First-principles data

Formula	Space group	System	Functional	Linear-response Curie–Weiss temperature Θ_CW [K]	Spin-wave bandwidth (linear response) [meV]	Linear-response magnon speed [km/s]
GaMoO3	R-3	transition: Néel	r2SCAN linear response	-2528	415	138.1